Crystal & Space group & Case & Functional & Seebeck coefficient at 600 K (doping 1e+18 per cm³) [μV/K] & Seebeck coefficient at 600 K (doping 1e+19 per cm³) [μV/K] & Seebeck coefficient at 600 K (doping 1e+20 per cm³) [μV/K] & Seebeck coefficient at 600 K (doping 1e+21 per cm³) [μV/K] \\
\hline
Bi6TiO8(PO4)2 & C2 & holes & HSE06 with spin–orbit coupling & 798 & 599 & 401 & 204 \\